Computed values

formula & space group & case & theory & result \\
\hline
Ni3SnGe (nickel tin germanide) & Pnma & (001) facet & RPBE & RPBE ΔE_ads(*H) -0.48 eV; RPBE ΔE_ads(*Cl) -0.73 eV; DFT-RPBE ΔΔE_ads(H − Cl) 0.25 eV \\
Ba24Rh(BO3)8P7 & P-3m1 & - & DFT-r2SCAN & formation enthalpy -2.5 eV atom⁻¹ \\